First-principles data

Hf4S4TeSe3, two-dimensional crystal
functional: HSE06
remark: doubtful: it includes the strain energy of another functional's geometry
ΔE_mix vs. isostructural 2D HfSTe and 2D HfSSe: 1.693 meV atom⁻¹

Hf2S2TeSe, two-dimensional crystal
functional: rev-vdW-DF2
remark: doubtful: it includes the strain energy of another functional's geometry
ΔE_mix vs. isostructural 2D HfSTe and 2D HfSSe: 0.974 meV atom⁻¹